Calculated properties

AgAl3S5 (space group Cm) | r2SCANh | net spin moment: 0.00 μB per atom
KFe3O5 (space group R32) | r2SCAN meta-GGA | net spin moment: 0.00 μB per atom
LiVPO4 (space group Cmcm) | r2SCAN+U | net spin moment: 0.00 μB per atom
Ba2ThS6 (space group P42/nmc) | r2SCAN+rVV10 | net spin moment: 0.00 μB per atom
BaAgSi (space group P-6m2) | r2SCAN+rVV10 | net spin moment: 0.00 μB per atom
Cs2NaHoI6 (space group I4/m) | r2SCAN+rVV10 (remark: 4f moments left out) | net spin moment: 0.00 μB per atom
Fe2MoO6 (space group P42/mmc) | DFT (PBE) | net spin moment: 0.00 μB per atom
Ag2Se (silver selenide) (space group Pm-3m) | DFT (PBE) | net spin moment: 0.00 μB per atom
SmPtIn (space group P-62m) | DFT (PBE) (remark: 4f moments left out) | net spin moment: 0.00 μB per atom
Li5CrMn3Sb4 (space group Cm) | r2SCAN meta-GGA | net spin moment: 0.00 μB per atom
PtBe2 (space group P6222) | r2SCAN meta-GGA | net spin moment: 0.00 μB per atom
Mn3Cr2Se6 (space group C2/m) | r2SCAN meta-GGA | net spin moment: 0.00 μB per atom
Eu3SiO (space group Pm-3m) | r2SCAN meta-GGA | net spin moment: 4.20 μB per atom
InBF4 (indium(I) tetrafluoroborate) (space group I41/a) | DFT (PBE) | net spin moment: 0.00 μB per atom
V2P (space group P-62m) | r2SCAN meta-GGA | net spin moment: 0.00 μB per atom
Li2FeTeO6 (space group Pc) | r2SCAN meta-GGA | net spin moment: 0.00 μB per atom